Computed values

F7RbSc2 in #65
functional: r²SCAN
a: 6.540 Å
unit-cell edge length b: 10.78 Å
lattice constant c: 4.081 Å
ρ_calc: 3.559 g/cc
avg. NN distance r_NN: 2.145 Å
mean Sc–neighbor distance (7 nearest neighbors): 2.085 Å

YCo3 in C2/m
functional: GGA-PBEsol
a: 8.475 Å
unit-cell edge length b: 4.893 Å
lattice constant c: 8.491 Å